Simulation summary

compound & case & functional & remark & Bader charge of the reacting Co atom at the transition state [e] & Bader charge of the reacting C atom at the transition state [e] \\
\hline
Pt(111) surface, no adsorbates or surface termination groups & reaction CoCp(CO)2 → Co(C5H5)(CO)* + CO* (dissociative adsorption), cell cross-section 1.07 nm² parallel to the surface & r2SCAN+rVV10 & a structure isn't fully relaxed & 0.71 & 1.07 \\